Simulation summary

## LiTi2Se4 (space group Fd-3m, No. 227), in the unit cell of LiTi2S4
DFT-PBEsol results
remark: doubtful
electronic density of states near the Fermi level (within about 0.4 eV): 0.470 states/eV per atom

## InBN2 (space group R3, No. 146)
RPBE+D3 results
electronic density of states near the Fermi level (within about 0.4 eV): 0.055 states/eV per atom

## AlNbO4 (space group P-4m2, No. 115), under 5 GPa pressure
DFT-PBEsol results
relative volume variation: -2.435 %

## Sc4N3F3 (space group C2, No. 5), ε_[100] = +2%, uniaxial
DFT-PBEsol results
electron effective mass m*: 1.81 mₑ